DFT results

the reaction Ru(CH2CHCH2)2(cod)* → Ru(CH2CHCH2)(cod)* + CH2CHCH2* on Ru(0001) precovered with 10.1 H per nm² (1.59 nm² cell, cod: 1,5-cyclooctadiene) was studied in rev-vdW-DF2 (remark: the search may have missed a lower arrangement of the layer), where its Ru-C separation at the saddle point for the dissociating bond equals 2.58 angstrom, its magnitude of the imaginary vibrational wavenumber at the saddle point, slab kept rigid equals 75 cm⁻¹, its q_ads(TS), net Bader charge equals -0.09 e and its zero-point energy correction to the forward activation energy equals -0.13 eV.